Computed values

tetragonal Hg₂GeSe₄ [I4̄] was studied in r2SCAN with spin-orbit coupling, where its energy separation between the valence-band maximum and the split-off band in r2SCAN equals 0.305 eV, its VBM spin splitting (r2SCAN) equals 0.000 meV, its coefficient of the k-linear term in the valence-band-edge spin splitting calculated with r2SCAN equals 0.07 eV Å, its Rashba-like share of the spin pattern at the top of the valence band (r2SCAN meta-GGA) equals 0.00 % and its conduction-band-edge spin splitting calculated with r²SCAN equals 0.000 meV.
trigonal NaAlPH [P3m1] was studied in r2SCAN+rVV10, where its shear modulus of elasticity equals 29 GPa and its elastic modulus equals 71 GPa.
Within DFT-PBEsol, trigonal ZrNb₂C₃ [P3̄m1] is found to have a logarithmically averaged phonon energy ħω_log of 32.9 meV, an intrinsic London penetration depth of 45 nm, a ξ_clean of 102 nm, a relative width of the superconducting gap distribution on the Fermi surface of 17 % and a λ × mean-squared phonon energy of 1229 meV².
Within DFT-r2SCAN, monoclinic Sr₄BiO₇ [P2₁] is found to have a calculated bandgap energy of 1.14 eV.
Within OFR2, rhombohedral Ti₂TaMo₂ [R3̄m] is found to have a ΔEf of -0.14 eV atom⁻¹.
Within phonons alone in r2SCAN, at 300 K, LiYCu2P2 [P-3m1] is found to have an electron λ_mfp (300 K, r2SCAN, any SOC correction applied) of 24.6 nm and an intrinsic (phonon-limited) resistivity ρe-ph at T = 300 K (r²SCAN plus SOC correction, if any) of 40.08 micro-ohm cm.
Within r2SCAN+U, monoclinic ZnNiF₅ [C2/c] is found to have an ω_max(Γ) without LO-TO splitting of 644 cm⁻¹, an IR intensity ratio I_max/ΣI of 32 %, a maximum IR mode intensity of 581 km/mol per formula unit, a summed intensity of all IR-active modes per unit volume of 22.07 km/mol per Å³ and a frequency ω of the phonon with the highest infrared intensity of 630 cm⁻¹.
The (100) surface of RhSbSe [P213] was studied in r2SCAN+rVV10, where its E_vac − E_VBM equals 5.06 eV.
rhombohedral Ba₄O₃ [R3̄m] was studied in DFT-r2SCAN, where its rms Fermi velocity equals 3.70 10⁵ m/s, its plasma frequency along the a axis equals 2.67 eV, its unscreened plasma frequency along b equals 2.67 eV, its plasma frequency ωp along c equals 1.66 eV and its mean in-plane plasma energy ħω_p from r²SCAN equals 2.67 eV.
Within r2SCAN+rVV10, the (010) surface of Fe5Sn [Cmmm] is found to have an E_surf of 1.83 J/m².
Within DFT-r2SCAN, monoclinic Ti₄Ta₂C₅ [C2/m] is found to have an rms Fermi velocity of 4.29 10⁵ m/s, a plasma frequency along the a axis of 3.65 eV, an unscreened plasma frequency along b of 3.32 eV and a plasma frequency ωp along c of 3.56 eV.
Within DFT-r2SCAN, cubic Cu₆CoO₈Cl [Fm3̄m] is found to have a first peak position above the first inflection point of 0.7 eV.